DFT results

compound	space group	case	functional	remark	result
ZrSnS3Se	No. 8	neutral Zr vacancy (VZr), 36-atom cell	HSE06+D3(BJ)	-	calculated max. energy gap near EF 0.945 eV; calculated gap between the highest occupied and lowest unoccupied levels 0.945 eV
åkermanite-type Sr2CuSi2O7	-	-	DFT (r2SCAN)	-	calculated max. energy gap near EF 2.179 eV; calculated gap between the highest occupied and lowest unoccupied levels 1.076 eV
Ge6SSeTe4	No. 156	P incorporated on the S sublattice (PS), 1 in 4	DFT (LDA)	-	calculated max. energy gap near EF 0.288 eV; calculated gap between the highest occupied and lowest unoccupied levels 0.000 eV
HfSn3O8	Immm	neutral O vacancy (site 1 of 3), 24-atom cell	hybrid DFT (HSE06)	-	calculated max. energy gap near EF 1.328 eV; calculated gap between the highest occupied and lowest unoccupied levels 1.328 eV
RbAlS2	No. 40	neutral S-on-Al antisite (SAl), 48-atom cell	HISS	-	calculated max. energy gap near EF 2.347 eV; calculated gap between the highest occupied and lowest unoccupied levels 1.433 eV; net μ_spin per cell 1 μB; maximum local spin moment 0.311 μB
Rb2ThSnS4	No. 10	-	HSE03	-	calculated max. energy gap near EF 1.856 eV; calculated gap between the highest occupied and lowest unoccupied levels 1.856 eV
IrAs3	Im-3	Sb substituting for As, 1 in 24	B1WC	-	calculated max. energy gap near EF 0.809 eV; calculated gap between the highest occupied and lowest unoccupied levels 0.809 eV
BeAg2GeSe4	No. 82	As incorporated on the Se sublattice (AsSe), 1 in 16	PBEsol0	doubtful	calculated max. energy gap near EF 1.322 eV